First-principles data

According to r2SCAN, NiSi2 in Fm-3m has an intermediate principal plasma energy normalized to the largest of 1, a solar-weighted absorptance of a planar surface of 47 %, a daylight transmittance at a film thickness of 10 nm of 26.2 %, a Q_LSP (−ε′/ε″) at 555 nm of 0.00, a reflectivity R(λ = 555 nm) of 45 % and a difference in %R between polarizations (λ = 555 nm) of 0 points.
At the r2SCAN level, Nd3ZnO in Cmcm shows an intermediate principal plasma energy normalized to the largest of 0.87, a solar-weighted absorptance of a planar surface of 42 %, a daylight transmittance at a film thickness of 10 nm of 32 %, a Q_LSP (−ε′/ε″) at 633 nm of 0.40, a reflectivity R(λ = 633 nm) of 61 % and a difference in %R between polarizations (λ = 633 nm) of 8 points.
At the r2SCAN level, Zr4Zn2O in Fd-3m, #227 shows an intermediate principal plasma energy normalized to the largest of 1, a solar-weighted absorptance of a planar surface of 44 %, a daylight transmittance at a film thickness of 10 nm of 23 %, a Q_LSP (−ε′/ε″) at 633 nm of 0.00, a reflectivity R(λ = 633 nm) of 49 % and a difference in %R between polarizations (λ = 633 nm) of 0 points.
According to r2SCAN, LiPd2PtB in P-62m, #189 has an intermediate principal plasma energy normalized to the largest of 0.54, a solar-weighted absorptance of a planar surface of 39 %, a daylight transmittance at a film thickness of 10 nm of 28 %, a Q_LSP (−ε′/ε″) at 633 nm of 0.332, a reflectivity R(λ = 633 nm) of 59 % and a difference in %R between polarizations (λ = 633 nm) of 8 points.
According to r2SCAN, Pd3Te8 in R-3 has an intermediate principal plasma energy normalized to the largest of 0.67, a solar-weighted absorptance of a planar surface of 33 %, a daylight transmittance at a film thickness of 10 nm of 24 %, a Q_LSP (−ε′/ε″) at 800 nm of 0.51, a reflectivity R(λ = 800 nm) of 64 % and a difference in %R between polarizations (λ = 800 nm) of 21 points.
At the r2SCAN level, Zr2NiGe2 in C2/m, #12 shows an intermediate principal plasma energy normalized to the largest of 0.91, a solar-weighted absorptance of a planar surface of 48 %, a daylight transmittance at a film thickness of 10 nm of 25 %, a Q_LSP (−ε′/ε″) at 633 nm of 0.00, a reflectivity R(λ = 633 nm) of 52 % and a difference in %R between polarizations (λ = 633 nm) of 4 points.
At the r2SCAN level, Sc4CoGe8 in Pmm2, #25 shows an intermediate principal plasma energy normalized to the largest of 0.88, a solar-weighted absorptance of a planar surface of 41 %, a daylight transmittance at a film thickness of 10 nm of 23 %, a Q_LSP (−ε′/ε″) at 633 nm of 0.00, a reflectivity R(λ = 633 nm) of 52 % and a difference in %R between polarizations (λ = 633 nm) of 2 points.
At the r2SCAN level, TaAlB in Cmcm, #63 shows an intermediate principal plasma energy normalized to the largest of 0.92, a solar-weighted absorptance of a planar surface of 49 %, a daylight transmittance at a film thickness of 200 nm of 0.00 %, a Q_LSP (−ε′/ε″) at 555 nm of 0.00, a reflectivity R(λ = 555 nm) of 42 % and a difference in %R between polarizations (λ = 555 nm) of 11 points.
At the r2SCAN level, ZrFe3Si2 in C2/m, #12 shows an intermediate principal plasma energy normalized to the largest of 0.72, a solar-weighted absorptance of a planar surface of 44 %, a daylight transmittance at a film thickness of 10 nm of 24 %, a Q_LSP (−ε′/ε″) at 633 nm of 0.00, a reflectivity R(λ = 633 nm) of 53 % and a difference in %R between polarizations (λ = 633 nm) of 3 points.
According to r2SCAN, Zr2TaTe6 in C2/m, #12 has an intermediate principal plasma energy normalized to the largest of 0.97, a solar-weighted absorptance of a planar surface of 59 %, a daylight transmittance at a film thickness of 10 nm of 62 %, a Q_LSP (−ε′/ε″) at 633 nm of 0.00, a reflectivity R(λ = 633 nm) of 38 % and a difference in %R between polarizations (λ = 633 nm) of 14 points.
According to r2SCAN, LaNi2Si in R-3m, #166 has an intermediate principal plasma energy normalized to the largest of 1, a solar-weighted absorptance of a planar surface of 40 %, a daylight transmittance at a film thickness of 10 nm of 33 %, a Q_LSP (−ε′/ε″) at 633 nm of 0.44, a reflectivity R(λ = 633 nm) of 60 % and a difference in %R between polarizations (λ = 633 nm) of 10 points.
At the r2SCAN level, YNi3ZnAl in P-62m, #189 shows an intermediate principal plasma energy normalized to the largest of 0.32, a solar-weighted absorptance of a planar surface of 36 %, a daylight transmittance at a film thickness of 10 nm of 28 %, a Q_LSP (−ε′/ε″) at 633 nm of 0.47, a reflectivity R(λ = 633 nm) of 66 % and a difference in %R between polarizations (λ = 633 nm) of 11 points.
At the r²SCAN+rVV10 level, Ir7Pt in Fm-3m, #225 shows an intermediate principal plasma energy normalized to the largest of 1, a solar-weighted absorptance of a planar surface of 19 %, a daylight transmittance at a film thickness of 10 nm of 10 %, a Q_LSP (−ε′/ε″) at 633 nm of 0.71, a reflectivity R(λ = 633 nm) of 76 % and a difference in %R between polarizations (λ = 633 nm) of 0 points.
According to r2SCAN, Cs2RbAu7 in Cmmm has an intermediate principal plasma energy normalized to the largest of 0.58, a solar-weighted absorptance of a planar surface of 58 %, a daylight transmittance at a film thickness of 10 nm of 44 %, a Q_LSP (−ε′/ε″) at 633 nm of 0.00, a reflectivity R(λ = 633 nm) of 31 % and a difference in %R between polarizations (λ = 633 nm) of 23 points.
According to r2SCAN, Sc11Ni4Al9 in Cmmm, #65 has an intermediate principal plasma energy normalized to the largest of 0.49, a solar-weighted absorptance of a planar surface of 43 %, a daylight transmittance at a film thickness of 10 nm of 23 %, a Q_LSP (−ε′/ε″) at 633 nm of 0.02, a reflectivity R(λ = 633 nm) of 55 % and a difference in %R between polarizations (λ = 633 nm) of 3 points.
At the r2SCAN level, Sr4PtCu3 in Pmm2, #25 shows an intermediate principal plasma energy normalized to the largest of 0.75, a solar-weighted absorptance of a planar surface of 44 %, a daylight transmittance at a film thickness of 10 nm of 42 %, a Q_LSP (−ε′/ε″) at 633 nm of 0.40, a reflectivity R(λ = 633 nm) of 55 % and a difference in %R between polarizations (λ = 633 nm) of 20 points.
According to r2SCAN, HoRh3Si7 in R-3c, #167 has an intermediate principal plasma energy normalized to the largest of 1, a solar-weighted absorptance of a planar surface of 50 %, a daylight transmittance at a film thickness of 10 nm of 21 %, a Q_LSP (−ε′/ε″) at 633 nm of 0.00, a reflectivity R(λ = 633 nm) of 47 % and a difference in %R between polarizations (λ = 633 nm) of 2 points.
At the r2SCAN level, Pd13Te3 in Fd-3m, #227 shows an intermediate principal plasma energy normalized to the largest of 1, a solar-weighted absorptance of a planar surface of 38 %, a daylight transmittance at a film thickness of 10 nm of 32 %, a Q_LSP (−ε′/ε″) at 633 nm of 0.37, a reflectivity R(λ = 633 nm) of 59 % and a difference in %R between polarizations (λ = 633 nm) of 0 points.
According to r²SCAN+rVV10, Ni2Bi3 in R-3c, #167 has an intermediate principal plasma energy normalized to the largest of 0.97, a solar-weighted absorptance of a planar surface of 31 %, a daylight transmittance at a film thickness of 10 nm of 19 %, a Q_LSP (−ε′/ε″) at 633 nm of 0.38, a reflectivity R(λ = 633 nm) of 64 % and a difference in %R between polarizations (λ = 633 nm) of 7 points.
According to r²SCAN+rVV10, Pd6SnBi2 in I4mm has an intermediate principal plasma energy normalized to the largest of 1, a solar-weighted absorptance of a planar surface of 33 %, a daylight transmittance at a film thickness of 10 nm of 23 %, a Q_LSP (−ε′/ε″) at 633 nm of 0.53, a reflectivity R(λ = 633 nm) of 67 % and a difference in %R between polarizations (λ = 633 nm) of 8 points.
According to r2SCAN, ScTiN in Pmc21 has an intermediate principal plasma energy normalized to the largest of 0.89, a solar-weighted absorptance of a planar surface of 51 %, a daylight transmittance at a film thickness of 10 nm of 28 %, a Q_LSP (−ε′/ε″) at 633 nm of 0.00, a reflectivity R(λ = 633 nm) of 48 % and a difference in %R between polarizations (λ = 633 nm) of 3 points.
At the r2SCAN level, ScNiSn in Pnma shows an intermediate principal plasma energy normalized to the largest of 0.83, a solar-weighted absorptance of a planar surface of 49 %, a daylight transmittance at a film thickness of 10 nm of 29 %, a Q_LSP (−ε′/ε″) at 633 nm of 0.00, a reflectivity R(λ = 633 nm) of 47 % and a difference in %R between polarizations (λ = 633 nm) of 10 points.
According to r2SCAN, Hg2SnSiAs4 in I-4 (remark: only rough, in a semimetal) has an intermediate principal plasma energy normalized to the largest of 0.75.
According to r²SCAN+rVV10, HoMgIn in P-62m, #189 has an intermediate principal plasma energy normalized to the largest of 0.63, a solar-weighted absorptance of a planar surface of 40 %, a daylight transmittance at a film thickness of 200 nm of 0.00 %, a Q_LSP (−ε′/ε″) at 555 nm of 0.19, a reflectivity R(λ = 555 nm) of 59 % and a difference in %R between polarizations (λ = 555 nm) of 8 points.
At the r2SCAN level, NbW in Cmmm, #65 shows an intermediate principal plasma energy normalized to the largest of 0.99, a solar-weighted absorptance of a planar surface of 33 %, a daylight transmittance at a film thickness of 200 nm of 0.00 %, a Q_LSP (−ε′/ε″) at 555 nm of 0.08, a reflectivity R(λ = 555 nm) of 58 % and a difference in %R between polarizations (λ = 555 nm) of 1 points.
According to r²SCAN+rVV10, Pt7InSb2 in I4/mmm has an intermediate principal plasma energy normalized to the largest of 0.85, a solar-weighted absorptance of a planar surface of 36 %, a daylight transmittance at a film thickness of 10 nm of 21 %, a Q_LSP (−ε′/ε″) at 633 nm of 0.36, a reflectivity R(λ = 633 nm) of 66 % and a difference in %R between polarizations (λ = 633 nm) of 11 points.
According to r2SCAN, L21 ScPd2In has an intermediate principal plasma energy normalized to the largest of 1, a solar-weighted absorptance of a planar surface of 39 %, a daylight transmittance at a film thickness of 10 nm of 53 %, a Q_LSP (−ε′/ε″) at 800 nm of 1.666, a reflectivity R(λ = 800 nm) of 79 % and a difference in %R between polarizations (λ = 800 nm) of 0 points.
At the r²SCAN+rVV10 level, Sb4Te2S in R-3m (remark: only rough, in a semimetal) shows an intermediate principal plasma energy normalized to the largest of 1.
According to r2SCAN, Sr4Ir6O19 in I23 (remark: only rough, in a semimetal) has an intermediate principal plasma energy normalized to the largest of 1.
According to r2SCAN, Ni6Zn2C in Fm-3m, #225 has an intermediate principal plasma energy normalized to the largest of 1, a solar-weighted absorptance of a planar surface of 38 %, a daylight transmittance at a film thickness of 10 nm of 32 %, a Q_LSP (−ε′/ε″) at 633 nm of 0.42, a reflectivity R(λ = 633 nm) of 57 % and a difference in %R between polarizations (λ = 633 nm) of 0 points.
At the r2SCAN level, U2NiGe2 in C2/m, #12 shows an intermediate principal plasma energy normalized to the largest of 0.81, a solar-weighted absorptance of a planar surface of 45 %, a daylight transmittance at a film thickness of 10 nm of 21 %, a Q_LSP (−ε′/ε″) at 633 nm of 0.00, a reflectivity R(λ = 633 nm) of 52 % and a difference in %R between polarizations (λ = 633 nm) of 1 points.
According to r2SCAN, Tm3Ni2Ga9 in Immm, #71 has an intermediate principal plasma energy normalized to the largest of 0.97, a solar-weighted absorptance of a planar surface of 42 %, a daylight transmittance at a film thickness of 10 nm of 18 %, a Q_LSP (−ε′/ε″) at 800 nm of 0.00, a reflectivity R(λ = 800 nm) of 58 % and a difference in %R between polarizations (λ = 800 nm) of 17 points.